DFT results

formula  symmetry  theory  energy of formation [eV/atom]
CaAu2Al  Pnma  r2SCAN  -0.74
copper manganese oxide (Cu3Mn3O8)  P43212  r2SCAN+rVV10  -1.58
CuSnP  R3m  HSE06+D3  -0.04
iron zirconium oxide (Fe4ZrO8)  C2  r2SCAN  -1.97
Cu2NiGeP4  P1  r2SCAN+rVV10  -0.19
MoPNSe3  C2/m  r2SCAN+rVV10  -0.45
NiFeAl2S5  Cm  r2SCAN+rVV10  -0.89
Hf-Sn compound HfSn3  Pm-3m  r2SCAN  0.15
bismuth manganese rhodium selenide (BiMnRhSe4)  P2/c  r2SCAN+rVV10  -0.44
GaSn2Sb  I-42d  r2SCAN+rVV10  -0.02
Ca-Sn compound CaSn8  R-3m  r2SCAN  -0.14
PdDy2GeO6  P-4m2  r2SCAN  -2.61